Calculated properties

amorphous InGaZnO4 of low density (4.75 g/cm³), Ga atom (bonded to 4 O; 3.90 Å from the defect) at an O vacancy holding one H (charge -1; as H on metal; the missing O was bonded to 1 In and 2 Ga; nearest metals Ga at 1.6 Å, Ga at 1.8 Å, In at 2.3 Å, Zn at 3.2 Å and Zn at 3.2 Å) | HSE06 on r²SCAN geometries (remark: such values missed their lab check; a learned potential made the glass; metals trap two of the electrons, and in HSE06 such forms are almost never as stable as charge +1; the sign means little, as η is near 1) | quadrupole coupling C_Q of ⁷¹Ga: 13.4 MHz